Calculated properties

compound  space group  system  functional  remark  result
SiHCl3 + H2O2 → SiHCl2OOH + HCl (gas-phase protonolysis)  -  -  ωB97X-D3(BJ)  -  reaction entropy at 298 K and 1 bar -7.8 J/(mol K); zero-point contribution to the reaction enthalpy -9.3 kJ/mol
amorphous Si3N4 with 4.3 NH2 and 4.3 NH per nm²  -  reaction N-H* + Ru(EtCp)2 → N-Ru(EtCp)* + EtCpH (Ru(EtCp)2 = bis(ethylcyclopentadienyl)ruthenium) at a full inhibitor layer of butylamine (bound by BuNH2 → C4H11N*; 1.7 per nm²), less one molecule per cell,, 1.16 nm² cell, gas at 10 Pa  transition-state theory on r2SCAN+rVV10  not checked against measurements; an unconfirmed saddle; its edge-sharing tetrahedra may be unusually reactive; one patch of a glass that a learned potential made; the slab has a lower form; with estimated vibrations  Arrhenius activation energy of the reaction from the adsorbed state (250 °C) 2.58 eV; log10 of the prefactor of the reaction from the adsorbed state in s⁻¹ (250 °C) 12.9; log10 of the rate constant of the reaction from the adsorbed state in s⁻¹ (250 °C) -11.9; log10 of the reverse rate constant in s⁻¹ (250 °C) 10.8; log10 of the reaction probability per collision (250 °C) -21.1
amorphous oxide with a metal composition of In:Ga:Zn = 4:2:3  -  O atom (bonded to 1 In, 1 Ga and 2 Zn at 1.91 to 2.33 Å), defect-free, quenched sample 4  r²SCAN  such values missed their lab check; a learned potential made the glass; the sign means little, as η is near 1  quadrupole coupling C_Q of ¹⁷O -2.31 MHz; field-gradient asymmetry η 0.94
zincblende GeSi  F-43m, #216  magnesium-for-germanium substitution, ordered model, neutral, 2 unpaired electrons, 1e20 defects/cm³  r2SCAN + T-matrix and Boltzmann transport  this method missed its lab check; leaves out scattering by the defect's spin or reorientation; the change in the bonds probably reaches beyond the atoms calculated; rough, as its electronic state depends on the k-points; the real, disordered material conducts heat much less well; sensitive to a small gap between the defect's levels  mean phonon-defect scattering rate from the force-constant change alone (0.5 THz) 0.055 ns⁻¹; mean phonon-defect scattering rate from the force-constant change alone (1 THz) 0.98 ns⁻¹; mean phonon-defect scattering rate from the force-constant change alone (1.5 THz) 7.1 ns⁻¹; mean phonon-defect scattering rate from the force-constant change alone (2 THz) 120 ns⁻¹; mean phonon-defect scattering rate from the force-constant change alone (3 THz) 110 ns⁻¹; mean phonon-defect scattering rate from the force-constant change alone (4 THz) 83 ns⁻¹
α-cristobalite SiO2(101) terminated by 4.9 non-geminal single silanol groups per nm²  -  reaction O-HfBr3* + H2O + H2O → O-HfBr2(OH)* + HBr + H2O (co-reactant's ligand exchange; following O-H* + HfBr4 → O-HfBr3* + HBr; the grafted Hf is bonded to one O and one OH of the surface), 1.63 nm² cell  rev-vdW-DF2//r2SCAN+rVV10  r2SCAN+rVV10 missed its lab check on barriers; a lower path may exist; the products lie above the transition state; the saddle covers only part of the step  activation barrier (from the adsorbed state) 1.13 eV; transition-state energy (relative to the separated reactants) -0.55 eV; overall barrier (largest rise from any state to a later one, desorption included) 1.86 eV
bare W(110)  -  reaction SiH2I2 → SiH2I* + I* at a full inhibitor layer of aniline (bound by aniline → C6H6N* + ½ H2; 2.0 per nm²), 1.48 nm² cell, gas at 10 Pa  transition-state theory on rev-vdW-DF2//r2SCAN+rVV10  not checked against measurements; an upper limit; with estimated vibrations  log10 of the net rate per site in s⁻¹, ignoring competing reactions (250 °C) 4.1; log10 of the net rate per site in s⁻¹, ignoring competing reactions (400 °C) 4.1; log10 of the net rate per site in s⁻¹, ignoring competing reactions (550 °C) 4.0
wurtzite gallium(III) nitride  -  tantalum interstitial  DD-RSH-CAM  a lower state may be missing; spin-orbit coupling matters here, and is left out; less sure for a partly filled d or f shell; the guest may have taken a host atom's site; this method missed its lab check  transition level above valence band (+3/+2) 2.63 eV; transition level below conduction band (+3/+2) 1.01 eV; transition level above valence band (+2/+1) 3.24 eV; transition level below conduction band (+2/+1) 0.40 eV
hexagonal close-packed zinc  -  -  r²SCAN  not checked against measurements  share of the Fermi surface area (closed electron pockets) 35 %; share of the Fermi surface area (open sheets) 65 %
CoSi2  Fm-3m  fluorite-type structure, in tension along [111], other stresses relaxed  r²SCAN  the structure may change to another form before the highest stress  transverse strain (perpendicular to the load and to [1-10], at 9.4% tensile strain) -2.8 %; transverse strain (perpendicular to the load and to [1-10], at 10% tensile strain) -3.0 %; transverse strain (perpendicular to the load and to [1-10], at 12.5% tensile strain) -3.5 %; transverse strain (perpendicular to the load and to [1-10], at 15% tensile strain) -3.9 %; transverse strain (perpendicular to the load and to [1-10], at 17.5% tensile strain) -4.3 %; transverse strain (perpendicular to the load and to [1-10], at 20% tensile strain) -4.6 %
mono-H-terminated Si(100)-(2×1) (one H bonded to each dimer atom)  -  etch step (*Si)2(*SiH)Si(OH) + OH(g) → Si-O-Si, with the radical bridging the two atoms whose bond has parted (OH• breaking the Si-Si dimer bond), 1.18 nm² cell  RPBE//r2SCAN+rVV10  not checked against measurements; its electronic state is in doubt  reaction energy (from the separated reactants to the product) -2.23 eV
bare Ru(0001)  -  C atom (in C14H16Ru; bonded to 2 C and Ru, and to 2 Ru of the surface) of reacted Ru(EtCp)2 (split into C14H16Ru (on Ru) and 2 × H (on Ru)), coverage 0.99 per nm²  PBEsol ΔSCF on r2SCAN+rVV10 geometries  its lab check passed, but had no case like this; other products may be lower  core-level C 1s binding energy (from the Fermi level, calibrated to one measured line) 284.49 eV
amorphous HfO2 with 6.7 OH groups/nm²  -  N atom (bonded to H and 2 C, and to Hf of the surface) of intact adsorbed HNMe2, coverage 0.84 per nm²  HSE06 ΔSCF on r2SCAN+rVV10 geometries  not checked against measurements; one small patch, and a learned potential made the glass  core-level N 1s binding-energy shift (relative to N bonded to H and 2 C in gaseous HNMe2) -0.03 eV